Calculated properties

Q: What does HSE give for Yb_Eu in EuTe (europium(II) telluride) (space group I4/mmm) (under -2% of biaxial strain in the (001) plane, 25% Yb) (remark: 4f moments left out)?
A: The net spin moment of the cell is 21 μB and the largest spin moment on one atom is 6.723 μB.

Q: What does GGA-PBE give for an isolated sheet of WMoS4?
A: The ionization energy is 5.85 eV.